First-principles data

Formula	Space group	Functional	Result
orthorhombic In₄PdRhBa₂	Amm2	r2SCAN meta-GGA	σ_abs/V for a small spherical nanoparticle in water at λ = 400–700 nm 21 μm²/μm³; σ_abs/V for a small spherical nanoparticle in water at λ = 700–1350 nm 7.3 μm²/μm³
monoclinic W₃Sc₂O₁₂	P2/c	HSE06 hybrid DFT	theoretical minimum direct band gap 4.87 eV; theoretical band gap with SOC 4.84 eV; theoretical minimum direct band gap with spin-orbit coupling 4.85 eV
orthorhombic SnGa₂Ca₂	Cmmm	r2SCAN meta-GGA	(ρλ)_max (worst transport axis) 25.5 ×10⁻¹⁶ Ω m²
triclinic C₂₀H₁₁ClN₂O₃	P1̄	r²SCAN+rVV10	formation energy relative to the convex hull 311 meV per atom; cohesive energy Ec 5.47 eV per atom; mass density 1.63 g cm⁻³
rhombohedral HfY₃Rb₃S₈	R3̄m	r²SCAN+rVV10	ab-plane hole mass 0.61 m0; effective mass of holes in the c direction 11 m0
monoclinic C₉H₁₆N₂O₇S	P2₁	r²SCAN+rVV10	mean Bader charge on carbon atoms 0.50 e; mean Bader charge on hydrogen atoms 0.23 e; mean Bader charge on oxygen atoms -1.30 e; mean Bader charge on nitrogen atoms -1.22 e; mean Bader charge on sulfur atoms 3.39 e
orthorhombic Ga₅Pt₃La₂	Ibam	r2SCAN meta-GGA	ε2^inter(3 eV) 12; ε2^inter(5 eV) 9.0
MnInTaO6	P42nm	r²SCAN+U	maximum spin moment within an atomic sphere 2.63 μ_B; energy difference E_non-AM − EAM between the most stable non-altermagnetic and altermagnetic orders -9.1 meV per magnetic atom
La6PdAu	I4/mmm	r2SCAN meta-GGA	hyperbolic bandwidth 0.00 eV; mean ε2 over 800–2500 nm (interband only, no Drude term) 55
monoclinic NaTe₆	C2/c	r²SCAN+rVV10	D(EF) 0.13 per eV per atom
monoclinic CaAsSe₃	P2₁/c	r²SCAN+rVV10	As–Se nearest-neighbor distance 2.30 Å; Ca–Se nearest-neighbor distance 3.02 Å
monoclinic ZrTl₂I₄Br₂	C2/m	HSE06 hybrid DFT	theoretical bandgap 2.6 eV